Computed values

formula & system & method & remark & result \\
\hline
the reaction Ru(PhEt)(chd)* + O* → Ru(chd)* + cyclo[C(CH2CH3)CH(O)CHCHCHCH]* on Ru(10-11) & PhEt: ethylbenzene, chd: 1,3-cyclohexadiene & harmonic transition-state theory on rev-vdW-DF2 & this method missed its lab check on barriers; an adsorbate's ring lies on the surface, and has nearly left its metal; a lower path, on which other bonds change too, may exist; only an estimate, as no saddle converged & log10 of the backward rate constant in site⁻¹ s⁻¹ at 300 °C and unit coverages -16.4 \\
H transfer to the surface, SiH3OC(CH3)(CHC(CH3)(O))* → SiH2OC(CH3)(CHC(CH3)(O))* + H*, on Ir(100) & - & harmonic transition-state theory on rev-vdW-DF2 & this method missed its lab check on barriers; it probably has a faster way to split; the saddle is mainly another motion than the bond's breaking & log10 of the backward rate constant in site⁻¹ s⁻¹ at 300 °C and unit coverages -6.2; log10 of the reactive uptake coefficient per gas-surface collision at T = 300 °C 0.0 \\